{"formula": "diamond-cubic Ge", "sg": "Fd-3m", "case": "Mg on Ge's site, at the measured lattice, charge -1, spin 1/2, about Cs symmetry, nucleus: Ge with 3 Ge at 2.42 to 2.44 Å and 1 Mg at 2.51 Å, 4.17 Å from the atom with the most spin, mean of 2 alike", "xc": "HSE", "remark": "not fully relaxed; probably depends on the cell's size; sensitive to the k-mesh; the isotropic part lacks core polarization", "germanium-73 hyperfine tensor eigenvalue closest to zero [MHz]": -3.11, "⁷³Ge principal hyperfine coupling constant of intermediate magnitude [MHz]": -3.34, "germanium-73 hyperfine interaction along the principal axis of strongest coupling [MHz]": -9.50}